DFT results

Q: What does r2SCAN+rVV10 give for Ge₃TeSe₂ (No. 36)?
A: The mean Bader charge (Ge) is 0.58 e, the mean Bader charge (Te) is -0.39 e and the mean Bader charge (Se) is -0.68 e.

Task: estimate the r2SCAN+rVV10 result for Li₂BeI₄ (No. 121).
Answer: mean Bader charge (Li) 0.89 e, mean Bader charge (Be) 1.62 e and mean Bader charge (I) -0.85 e

Q: What does r2SCAN+rVV10 give for Si₃O₂Cl₈ (No. 62)?
A: The mean Bader charge (Si) is 3.15 e, the mean Bader charge (O) is -1.68 e and the mean Bader charge (Cl) is -0.76 e.

Task: estimate the DFT-r2SCAN result for LaNi2Sn (Pmma).
Answer: mean Bader charge (La) 1.39 e, mean Bader charge (Ni) -0.43 e and mean Bader charge (Sn) -0.53 e

Q: What does DFT-r2SCAN give for Ag₄Zn₃In (No. 71)?
A: The mean Bader charge (Ag) is -0.19 e, the mean Bader charge (Zn) is 0.19 e and the mean Bader charge (In) is 0.20 e.

Task: estimate the DFT-r2SCAN result for LuTiO₃Br (No. 12).
Answer: mean Bader charge (Lu) 2.18 e, mean Bader charge (Ti) 2.34 e, mean Bader charge (O) -1.26 e and mean Bader charge (Br) -0.73 e

Task: estimate the r2SCAN+rVV10 result for La6AuSe5 (C2/m).
Answer: mean Bader charge (La) 1.56 e, mean Bader charge (Au) -1.93 e and mean Bader charge (Se) -1.49 e

Task: estimate the DFT-r2SCAN result for La₃Cu₂Ag₂ (No. 12).
Answer: mean Bader charge (La) 1.33 e, mean Bader charge (Cu) -0.81 e and mean Bader charge (Ag) -1.19 e

Task: estimate the DFT-r2SCAN result for Rb₂KHoF₆ (No. 14).
Answer: mean Bader charge (Rb) 0.91 e, mean Bader charge (K) 0.89 e, mean Bader charge (Ho) 2.33 e and mean Bader charge (F) -0.84 e

Task: estimate the DFT-r2SCAN result for Bi₆MgO₄(PO₄)₄ (No. 2).
Answer: mean Bader charge (Bi) 2.05 e, mean Bader charge (Mg) 1.79 e, mean Bader charge (P) 3.87 e and mean Bader charge (O) -1.48 e

Task: estimate the DFT-r2SCAN result for Ba₇Sc₆Al₂O₁₉ (No. 194).
Answer: mean Bader charge (Ba) 1.54 e, mean Bader charge (Sc) 2.06 e, mean Bader charge (Al) 2.55 e and mean Bader charge (O) -1.49 e

Q: What does DFT-r2SCAN give for La₂Pd₆Ge (No. 12)?
A: The mean Bader charge (La) is 1.56 e, the mean Bader charge (Pd) is -0.54 e and the mean Bader charge (Ge) is 0.13 e.

Task: estimate the DFT-r2SCAN result for C-type Tb₂O₃.
Answer: mean Bader charge (Tb) 2.16 e and mean Bader charge (O) -1.44 e

Task: estimate the DFT-r2SCAN result for Pt2GeSi (P21/m).
Answer: mean Bader charge (Pt) -0.91 e, mean Bader charge (Ge) 0.56 e and mean Bader charge (Si) 1.27 e

Task: estimate the DFT-r2SCAN result for VPdAu₂ (No. 11).
Answer: mean Bader charge (V) 1.17 e, mean Bader charge (Pd) -0.37 e and mean Bader charge (Au) -0.40 e

Task: estimate the r2SCAN+rVV10 result for Cs₄AuIBr₂ (No. 10).
Answer: mean Bader charge (Cs) 0.82 e, mean Bader charge (Au) -0.79 e, mean Bader charge (I) -0.80 e and mean Bader charge (Br) -0.84 e

Task: estimate the DFT-r2SCAN result for HfTiMoCu (No. 216).
Answer: mean Bader charge (Hf) 1.16 e, mean Bader charge (Ti) 1.21 e, mean Bader charge (Mo) -1.39 e and mean Bader charge (Cu) -0.98 e

Task: estimate the r2SCAN+rVV10 result for BaAg2Te2 (P-3m1).
Answer: mean Bader charge (Ag) 0.15 e, mean Bader charge (Ba) 1.37 e and mean Bader charge (Te) -0.83 e

Task: estimate the DFT-r2SCAN result for Sc4GeC2Bi (P-6m2).
Answer: mean Bader charge (Sc) 1.66 e, mean Bader charge (Ge) -1.25 e, mean Bader charge (C) -2.24 e and mean Bader charge (Bi) -0.90 e

Task: estimate the r2SCAN+rVV10 result for C₄H₁₀Al₃FNO₁₃P₃ (No. 2).
Answer: mean Bader charge (N) -1.11 e, mean Bader charge (H) 0.16 e, mean Bader charge (Al) 2.61 e, mean Bader charge (C) 0.39 e, mean Bader charge (P) 3.93 e and mean Bader charge (O) -1.59 e

Task: estimate the r2SCAN+U result for ZnNiCr₄O₈ (No. 8).
Answer: mean Bader charge (Zn) 1.34 e, mean Bader charge (Ni) 1.34 e, mean Bader charge (Cr) 1.85 e and mean Bader charge (O) -1.26 e

Q: What does r2SCAN+rVV10 give for C₁₇H₁₀ClF₄N₃ (No. 2)?
A: The mean Bader charge (C) is 0.37 e, the mean Bader charge (H) is 0.06 e, the mean Bader charge (N) is -1.29 e, the mean Bader charge (Cl) is -0.23 e and the mean Bader charge (F) is -0.68 e.

Task: estimate the r2SCAN+rVV10 result for CuMgInTe₃ (No. 8).
Answer: mean Bader charge (Cu) 0.23 e, mean Bader charge (Mg) 1.59 e, mean Bader charge (In) 0.81 e and mean Bader charge (Te) -0.88 e

Q: What does DFT-r2SCAN give for LaY2RhAl3Si2 (Amm2)?
A: The mean Bader charge (La) is 1.30 e, the mean Bader charge (Y) is 1.60 e, the mean Bader charge (Rh) is -3.10 e, the mean Bader charge (Al) is 0.98 e and the mean Bader charge (Si) is -2.17 e.